formula; system; theory; remark; closest bonding distance of adsorbate Nb to surface O [Å]; closest bonding distance of adsorbate Cl to surface Al [Å]; maximum adsorption-induced Nb–Cl bond length change [Å]
NbCl5 on clean α-Al2O3(0001); coverage 0.73 × 10¹⁴ cm⁻², molecular state; r2SCAN+rVV10; at best metastable, as a reacted form is lower in r2SCAN+rVV10; 2.13; 2.19; 0.313